ZrN (space group Fm-3m), interstitial Ga | RPBE on r2SCAN geometries (remark: not checked against measurements; it pushes an atom of N off its site) | Ga defect formation energy (reference: elemental bulk Ga) 7.91 eV
N/W(110) with 7.1 N atoms nm⁻² adsorbed on the originally clean surface, 0.85 nm^2 surface supercell | r2SCAN+rVV10 (remark: this method missed its lab check on level shifts) | E_vac − EF 5.37 eV | ΔWF vs. unmodified surface 0.43 eV
monoclinic ZrO2, N_O–Mg_Zr complex, charge +2, at a 3-fold site of O, C1 symmetry, local vibrational mode: the highest of 2, mainly a stretch of O-N | r²SCAN | proportion of the vibrational mode's kinetic energy localised on the nitrogen of the defect 0.53 | squared amplitude of the normalised mass-weighted eigenvector on one O atom at a distance of 1.31 Å from the defect N 0.39 | squared amplitude of the normalised mass-weighted eigenvector on one O atom at a distance of 1.37 Å from the defect N 0.08
fluorinated α-Al2O3(0001), with 15.3 bridging F per nm², then modified (O replaced by 2 F: 4.4 per nm²), recoil ejection of AlF from the surface, outward-normal kick to the whole AlF group incl. shared ligands, 5 Al-F and 1 F-Al bonds to the surface, Al 1.17 Å below the highest atom, 1.37 nm² cell, 0 K | r2SCAN+rVV10 on r2SCAN geometries (remark: not checked against measurements) | single-point removal energy of neutral AlF with no geometry optimization 15.49 eV